First-principles data

Calculations on the reaction Mo(CH2CHCH2)Cp(CO)2(g) + 3 CH3CH2OH(g) → Mo(s) + 8/3 CH3CHCH2(g) + 3 CH3CHO(g) + 2 CO(g) with RPBE//rev-vdW-DF2 (remark: this method missed its lab check, putting depositions too far uphill) yield an electronic reaction energy of 2.14 eV, a reaction free energy with each gas at 1 bar (200 °C) of -1.36 eV, a reaction free energy with each gas at 1 bar (300 °C) of -2.01 eV and a reaction free energy with each gas at 1 bar (400 °C) of -2.64 eV.

With r2SCAN-D4/SMD//B3LYP-D4, we obtain for the aqueous reaction H2O + H16OSi10 (SMILES O[SiH]1[SiH]2[SiH2][SiH]3[SiH2][SiH]([SiH2]2)[SiH2][SiH]1[SiH2]3) → H16O2Si10 (SMILES O[Si]1(O)[SiH]2[SiH2][SiH]3[SiH2][SiH]([SiH2]2)[SiH2][SiH]1[SiH2]3) + H2 (1 M undissociated species in pure water, implicit solvent only) (remark: checked against only a few measurements) a Gibbs energy of reaction at 25 °C of -79.0 kJ/mol.

With HSE06 on r2SCAN geometries, we obtain for a Zn atom (bonded to 4 O; 3.72 Å from the defect) at an O vacancy holding one H (charge +1; as H on metal; the missing O was bonded to 4 Zn; nearest metals Zn at 1.9 Å, Zn at 2.0 Å, Zn at 2.0 Å, Zn at 2.8 Å and Zn at 3.1 Å) in amorphous In-Zn-O with In:Zn = 1:5 (remark: such values missed their lab check; a learned potential made the glass) a quadrupole coupling C_Q of ⁶⁷Zn of 34.7 MHz.

Calculations on an In atom (bonded to 5 O and 1 H; to 6 O without the defect; 1.95 Å from the defect) at an O vacancy holding one H (charge +1; as H on metal; the missing O was bonded to 3 In and 1 Ga; nearest metals In at 1.9 Å, In at 2.1 Å, Ga at 2.4 Å, In at 2.4 Å and Ga at 3.3 Å) in non-crystalline InGaZnO4 with HSE06 on r2SCAN geometries (remark: such values missed their lab check, which had only other elements; a learned potential made the glass; includes a lasting rearrangement of the glass) yield a quadrupole coupling C_Q of ¹¹⁵In of 238 MHz.

Calculations on an O atom (bonded to 2 In and 2 Zn; 3.92 Å from the defect) at interstitial H (charge +1; as a hydroxyl; nearest metals Zn at 2.4 Å, In at 2.6 Å, Ga at 2.7 Å, In at 3.1 Å and In at 3.1 Å) in amorphous In-Ga-Zn oxide (In:Ga:Zn = 3:1:1) with r²SCAN (remark: not checked against measurements; a learned potential made the glass; without the cell's charged background, about 0.2 eV higher per unit of positive charge; with the core hole its sign may differ) yield an initial-state O 1s binding-energy shift (relative to its element's mean in the defect-free film) of 0.02 eV and an initial-state O 1s binding-energy shift (relative to the same atom without the defect) of 0.03 eV.

With HSE06 (partly with r2SCAN force constants) + T-matrix and Boltzmann transport, we obtain for Ru on Al's site in zinc-blende AlAs (F-43m) (charge +1, no free-carrier scattering, 1e20 defects/cm³) (remark: the same calculation in r2SCAN missed its lab check on dopants that give free carriers; the defect's scattering is probably a little low) a reduction of the lattice thermal conductivity at 300 K of 55 % and an added thermal resistivity at 300 K of 12 m K/kW.

With ωB97M-V//ωB97X-D3(BJ), we obtain for the gas-phase dissociative ionization e⁻ + CuCp2 → CuCp⁺ + Cp + 2 e⁻ (remark: not checked against measurements) a thermochemical threshold energy at 0 K of 9.39 eV.

Calculations on the reaction Ni(iPr-dad)2* → Ni(CH3CH(CH3)NCHCHNC(CH3)CH3)(iPr-dad)* + H* on Ni/Si-terminated NiSi(111) precovered with 13.0 Si per nm² (1.54 nm² cell, iPr-dad: 1,4-diisopropyl-1,4-diazabutadiene) with RPBE//rev-vdW-DF2 (remark: the surface itself rearranges; the search may have missed a lower arrangement of the layer) yield a reverse activation barrier from the separately adsorbed products of 1.67 eV.

With HSE06 + Boltzmann transport with a constant mean free path, we obtain for L12 NbZn3 (r2SCAN-relaxed structure) (remark: the same calculation in r2SCAN missed its lab check; the mean Hall coefficient's sign depends on the scattering that is assumed) an ordinary weak-field Hall coefficient at 295 K (negative if electron-like) of 0.668 ×10⁻¹⁰ m³/C.

Calculations on the gas-phase dissociative ionization e⁻ + (CH2SiH2)3 → C3H11Si3⁺ (SMILES [CH]1[SiH2]C[SiH2]C[SiH2]1) (rearranged) + H + 2 e⁻ (parent molecule: 1,3,5-trisilacyclohexane) with PBE0-D3(BJ)//ωB97X-D3(BJ) (remark: not checked against measurements) yield a thermochemical threshold energy at 0 K of 9.85 eV.

Calculations on Cr3Si-type Nb3Os (r2SCAN-relaxed structure) with r2SCAN + Boltzmann transport with a constant mean free path (remark: this method missed its lab check; the bands' parts of the mean Hall coefficient nearly cancel, so unequal scattering could change even its sign) yield an ordinary weak-field Hall coefficient at 295 K (negative if electron-like) of 0.479 ×10⁻¹⁰ m³/C.

With PBE0-D3(BJ)//ωB97X-D3(BJ), we obtain for I-atom loss on electron ionization of gaseous NOI (products: NO⁺ + I + 2 e⁻) (remark: not checked against measurements) a thermochemical threshold energy at 0 K of 10.31 eV.